Simulation summary

With DFT-LDA, we obtain for P substituting for Te (site 1 of 2) in Y8GeAs3Te4 [R-3m] (1 in 8) an average DOS within approximately ±0.4 eV of the Fermi level of 0.299 states/eV per atom.

With HISS, we obtain for ScY3C2Se2(11-20) [P3m1] (film thickness 7.3 Å) an electron affinity (EA) of 2.19 eV.

Calculations on ScAgCuIn intermetallic [F-43m] with DFT (PBEsol) yield an a-axis lattice constant of 6.513 Å.

Calculations on ScCuOS [R-3m] with HSE06 hybrid DFT yield a calculated minimum direct energy gap of 2.652 eV and a directionally averaged hole effective mass (harmonic mean) of 0.739 m_e.

With r²SCAN+SOC, we obtain for V12Ga3Sn intermetallic [Pmmm] an average DOS within approximately ±0.4 eV of the Fermi level of 1.281 states/eV per atom.

Calculations on a neutral In vacancy (V(In)) in BaRuIn3 intermetallic [Pm-3m] (40-atom supercell, referenced to the pure elements) with DFT (PBEsol) yield a formation energy E_f of 2.25 eV.

With r2SCAN meta-GGA, we obtain for Ni substituting for Cu in Ba2Cu2SSe2 [C2/m] (1 in 8) a ΔE_sub of 0.55 eV.

Calculations on a neutral Al vacancy (V(Al)) in Ca3Pd4Al4 intermetallic [I-42m] (33-atom supercell, referenced to the pure elements) with DFT (PBEsol) yield a formation energy E_f of 1.41 eV.

With DFT-LDA, we obtain for indium aluminum nitride (In3Al5N8) [Cm] a calculated largest eigenvalue gap in the neighborhood of the Fermi level of 1.651 eV and a calculated ε(lowest unoccupied) − ε(highest occupied) of 1.651 eV.

Calculations on Cr on the Fe site (Cr(Fe)) (site 1 of 4) in ScTi3Fe8 intermetallic [R3m] (1 in every 24 substituted) with r2SCAN meta-GGA (remark: doubtful) yield an a-axis lattice constant of 4.876 Å, a unit-cell edge length c of 23.83 Å, an average bond length at the dopant site (6 nearest neighbors) of 2.449 Å and a volume change per atom of 0.139 %.

Calculations on MnPdPt4 intermetallic [C2/m] with HSE06 hybrid DFT (remark: not the ground state) yield a calculated electronic band gap of 0.00 eV.

With HISS, we obtain for the (100) surface of MnFe7 [I4/mmm] (9.9 Å film) a net magnetic moment μ of 2.99 μB per atom.

Calculations on Hf on the Y site (Hf(Y)) in CaYIn6 intermetallic [P4/mmm] (1 in every 4 substituted) with SCAN+rVV10 yield an average DOS within approximately ±0.4 eV of the Fermi level of 0.427 states/eV per atom.

With r2SCAN meta-GGA, we obtain for the (100) facet of zirconium niobium carbide (Zr5NbC5) [C2/m] (film thickness 9.8 Å) a nearest-neighbor distance averaged over all atoms of 2.177 Å, a slab thickness d between the centres of the outermost atoms of 8.225 Å and a minimum atomic pair distance r_min of 2.114 Å.

Calculations on Nb substituting for Au in Au [Im-3m] (1 in 32) with DFT (PBEsol) yield an average DOS within approximately ±0.4 eV of the Fermi level of 0.333 states/eV per atom.

With DFT (PBEsol), we obtain for cesium rubidium lead bromide (CsRb3Pb4Br12) [Im-3m] a volume of 40.3 Å³/atom.

With rVV10, we obtain for a sheet of CdI2-type CaI2 [P-3m1] (4 layers) an ionization energy of 6.53 eV.

With HSE06+D3(BJ), we obtain for Mo on the Sb site (Mo(Sb)) (site 1 of 3) in SbTe [P-3m1] (1 in every 18 substituted) a calculated ε(lowest unoccupied) − ε(highest occupied) of 0.051 eV, a M_tot per cell of 3 μ_B and a max. atomic spin moment ms of 2.359 μ_B.

Calculations on a two-dimensional (2D) nanosheet of HfSbSe4 [C2/m] (layer number N = 1) with optB88-vdW yield a calculated electronic band gap of 0.00 eV.

With DFT-LDA, we obtain for Al6AsSb5 [C2] a conduction-band effective mass of 0.17 m_e.

Calculations on N on the O site (N(O)) in anti-CdI2-type dititanium monoxide (doped with 25% nitrogen) with DFT-LDA (remark: doubtful: the average over energy may be far from the value at the Fermi level itself, and can even change the other way) yield an average DOS within approximately ±0.4 eV of the Fermi level of 0.546 states/eV per atom.

Calculations on Sb on the S site (Sb(S)) (site 1 of 2) in a sheet of ZrS2Br2 (doped with 8.33% antimony) with HSE06 hybrid DFT (remark: doubtful) yield an ionization energy of 6.03 eV.

Calculations on calcium hafnium oxide [R-3] with HISS yield a calculated minimum direct energy gap of 7.625 eV.

With DFT (PBEsol), we obtain for the (110) facet of Y2PdAg intermetallic [P4/mmm] (film thickness 9.9 Å) a specific surface energy of 1.07 J m⁻².